B5 Ni12 Zn1 (space group #71) | r2SCAN | resistivity times mean free path along worst axis: 25.9 ×10⁻¹⁶ Ω m²
Bi1 O14 Pb4 Y3 (space group #166) | r2SCAN | mean Bader basin volume (Pb): 14.2 Å³ | mean Bader basin volume (Y): 12.9 Å³ | mean Bader basin volume (Bi): 17.5 Å³ | mean Bader basin volume (O): 14.0 Å³